| formula | system | theory | remark | result |
|---|---|---|---|---|
| monoclinic hafnium(IV) oxide | C_O-Ta_Hf pair, charge state +3, at the O site coordinated by 3 Hf at 2.04–2.14 Å | r2SCAN | such values missed their lab check | initial-state O 1s core-level binding energy shift relative to the pristine crystal for an atom 1.5 Å from the defect center 2.44 eV; initial-state O 1s core-level binding energy shift relative to the pristine crystal for an atom 1.7 Å from the defect center 2.43 eV; initial-state O 1s core-level binding energy shift relative to the pristine crystal for an atom 2.3 Å from the defect center 1.41 eV; initial-state O 1s core-level binding energy shift relative to the pristine crystal for an atom 2.4 Å from the defect center 1.25 eV; initial-state O 1s core-level binding energy shift relative to the pristine crystal for an atom 2.6 Å from the defect center 1.22 eV; initial-state O 1s core-level binding energy shift relative to the pristine crystal for an atom 2.8 Å from the defect center 1.05 eV |
| bare GaN(10-10) | band of the O-H stretch of weakly hydrogen-bonded OH bonded to Ga (one mode per cell) at the reacting site after the step H2O(g) → OH* + H* (at two bonded surface atoms (bare Ga and bare N)), A_cell = 1.3 nm² | r2SCAN+rVV10 | not checked against measurements; the product may have lower forms | IIR per cell (E ⊥ surface) 1.1 km/mol |
| gas-phase reaction of SiH₃N(CH₃)₂ with H₂O₂ giving SiH₂(N(CH₃)₂)(OOH) and H₂ | - | PBE0-D3(BJ)//ωB97X-D3(BJ) | - | reaction enthalpy ΔHr (298 K) -89.2 kJ mol⁻¹ |
| aqueous Si(GeH₃)(SiH₃)(OH)-GeH₃ + OH⁻ reaction (Si–Ge cleavage, SiGe cluster model) | 3 additional explicit water molecules, 1 M etchant, associative mechanism | PBE0-D3(BJ)/SMD//B3LYP-D4 | this method missed its lab check; ωB97M-V's barriers for Ge and SiGe are far above those from measured etch rates | maximum Gibbs energy rise from the reactants or any minimum to a later transition state at 25 °C 65.5 kJ mol⁻¹; log10(k_Eyring/s⁻¹) per bond at 25 °C with 1 mol/L etchant 1.3 |